Simulation summary

compound	symmetry	functional	result
Mg2Ti2Ir3	No. 166	DFT (r2SCAN)	V_zz at the Mg nucleus -1.36 ×10²¹ V/m²; EFG asymmetry (Mg) 0.00; Mg quadrupolar coupling constant C_Q (absolute value) 6.54 MHz; maximum magnesium nuclear quadrupole resonance (NQR) frequency 1.96 MHz; V_zz at the Ti nucleus 4.13 ×10²¹ V/m²; EFG asymmetry (Ti) 0.00
Ba11Ta6S26	No. 1	hybrid DFT (HSE06)	theoretical minimum direct band gap 1.40 eV; theoretical electronic band gap E_g with SOC included 1.39 eV; theoretical SOC-corrected minimum direct gap 1.39 eV
CaY5Mg4	No. 123	DFT (r2SCAN)	avg. Bader vol. (Ca) 20.2 Å3; avg. Bader vol. (Y) 29.6 Å3; avg. Bader vol. (Mg) 32.2 Å3
Y3RhPt2Zn3	No. 189	DFT (r2SCAN)	V_zz at the Y nucleus 2.19 ×10²¹ V/m²; EFG asymmetry (Y) 0.27; V_zz at the Zn nucleus 1.97 ×10²¹ V/m²; EFG asymmetry (Zn) 0.69; Zn quadrupolar coupling constant C_Q (absolute value) 5.82 MHz; maximum zinc nuclear quadrupole resonance (NQR) frequency 1.62 MHz
Tl3InNp2S6	No. 12	r²SCAN+rVV10	volume 26.2 A^3/atom
CoAu2(CN)8·8H2O	No. 2	r²SCAN+rVV10	energy above the ground-state hull 293 meV atom⁻¹; cohesive energy (E_coh) 4.38 eV atom⁻¹; density 2.65 g cm⁻³; heat of formation with spin-orbit effects included -0.361 eV atom⁻¹
Cu2HfSi	No. 63	DFT (r2SCAN)	density of states at the Fermi level with spin-orbit coupling 0.31 per eV per atom; cohesive energy including spin-orbit coupling 5.02 eV atom⁻¹
NaInGeS3	No. 11	r²SCAN+rVV10	electron effective mass 0.41 mₑ